r2SCAN meta-GGA predicts that an O atom (bonded to 2 In and 1 Ga; 1.70 Å from the defect) at interstitial H (charge -1; as a hydroxyl; nearest metals Zn at 2.5 Å, Zn at 2.6 Å, In at 2.6 Å, In at 2.8 Å and Ga at 2.9 Å) in InGaZnO4 in the amorphous state (remark: not checked against measurements; a learned potential made the glass; metals trap two of the electrons, and in HSE06 such forms are almost never as stable as charge +1; includes a lasting rearrangement of the glass; without the cell's charged background, about 0.2 eV higher per unit of positive charge; with the core hole its sign may differ) has an O 1s BE shift (initial state only) vs. mean O BE of the defect-free film of -0.24 eV and an O 1s binding energy shift in the initial-state approximation, relative to the same atom without the defect of 0.03 eV.